DFT results

Task: estimate the PBEsol result for the Ni1 Pt1 Si2(010) surface [Pmc2₁] (film 17.6 angstroms in thickness).
Answer: electron work function 4.79 eV

Q: What does optB88-vdW give for a (111) slab of CoSi₂ (cobalt disilicide) (thickness ≈ 9 Å, Fe substituted for the outermost Si)?
A: The electron work function is 3.71 eV.

Task: estimate the PBEsol result for the N1 Re3(112̄0) surface [P6̄m2] (film 8.4 angstroms in thickness).
Answer: electron work function 4.84 eV

Task: estimate the PBE+D3(BJ) result for a sheet of MoPBr [P63mc] (2 layers) (remark: doubtful).
Answer: electron work function 5.72 eV

Task: estimate the RPBE+D3 result for a 2D sheet of As4 I3 P3 [Cm] (2 ML) (remark: doubtful).
Answer: electron work function 5.15 eV

Q: What does PBE+D3(BJ) give for a sheet of VNbSe4 [P2/m] (1 layer)?
A: The electron work function is 4.96 eV.

Task: estimate the PBEsol result for the (0001) surface of Cu2Al3 [P-3m1] (15.0 Å film).
Answer: electron work function 4.29 eV

Task: estimate the LDA result for the Cu2 Mn1(0001) surface [P3̄m1] (film 12.5 angstroms in thickness) (remark: doubtful).
Answer: electron work function 5.43 eV

Q: What does RPBE give for the (100) surface plane of MoAs₂ (molybdenum diarsenide) [I4/mmm] (film 8.4 angstroms in thickness)?
A: The electron work function is 4.27 eV.

Task: estimate the PBE result for a (010) slab of Mo1 Ta1 (~14 Å thick ({110} of the parent cubic lattice), outermost Ta replaced by Ti).
Answer: electron work function 4.38 eV

Task: estimate the vdW-DF2 result for the (101) surface plane of CuO (copper(II) oxide) [P4₂/mmc] (film 7.6 angstroms in thickness).
Answer: electron work function 5.73 eV
When CuO (C2/c) is measured, the work function is 5.34 eV (photoelectric threshold of semiconductor, surface possibly not fully clean).

Q: What does PBE+D3(BJ) give for a sheet of HfSeTe [P3m1] (4 layers) (remark: doubtful)?
A: The electron work function is 4.87 eV.

Task: estimate the r2SCAN result for the (110) surface of ZnPb [Pm-3m] (12.9 Å film).
Answer: electron work function 3.88 eV

Q: What does PBE give for the (101) surface of L10 PdPt [P4/mmm] (6.8 Å film)?
A: The electron work function is 5.46 eV.

Task: estimate the PBEsol result for a (001) slab of Cr (chromium metal) (thickness ≈ 10 Å, Mn substituted for the outermost Cr) (remark: doubtful).
Answer: electron work function 3.95 eV

Task: estimate the LDA result for the trigonal tellurium(0001) surface [P3₁21] (film 9.9 angstroms in thickness).
Answer: electron work function 4.56 eV
In the lab, Te (A8, P3121) shows a work function of 4.76 eV (photoelectric).

Task: estimate the PBEsol result for a (100) film of IrCoGeSi (about 14 Å thick (on the ordered crystal's own axes), with Ta for the outermost Ge).
Answer: electron work function 4.19 eV

Task: estimate the HSE06 result for the Cd3 Mg1 O4(010) surface [Amm2] (film 4.3 angstroms in thickness) (remark: doubtful).
Answer: electron work function 5.51 eV

Q: What does PBEsol give for the Nb2 W1(001) surface [Fmmm] (film 13.7 angstroms in thickness)?
A: The electron work function is 4.57 eV.

Q: What does r2SCAN give for the rutile-type ruthenium(IV) oxide(001) surface (film 7.7 angstroms in thickness)?
A: The electron work function is 4.35 eV.
As measured, RuO2 (P42/mnm) has a work function of 5 eV.

Task: estimate the PBEsol result for a 2D sheet of S8 Se3 Te5 Zr8 (remark: doubtful).
Answer: electron work function 4.93 eV

Q: What does LDA give for a 2D sheet of Fe4 S1 Se3 (remark: doubtful)?
A: The electron work function is 4.57 eV.

Task: estimate the PBE result for a (100) film of Hf4PtCd (about 12 Å thick ({001} on the underlying tetragonal axes)).
Answer: electron work function 4.16 eV

Q: What does r2SCAN give for the orthorhombic copper germanium selenide(010) surface (film 17.8 angstroms in thickness)?
A: The electron work function is 4.92 eV.